First-principles data

monoclinic (N₂H₆)(H₂PO₄)₂ in P2₁/c
functional: r²SCAN+rVV10
mean Bader charge (N): -0.83 e
mean Bader charge (H): 0.60 e
mean Bader charge (P): 3.87 e
mean Bader charge (O): -1.50 e

triclinic NbOTe₄Cl₄ in P1̄
functional: r²SCAN+rVV10
mean Bader charge (Nb): 2.60 e
mean Bader charge (O): -1.05 e
mean Bader charge (Te): 0.22 e
mean Bader charge (Cl): -0.60 e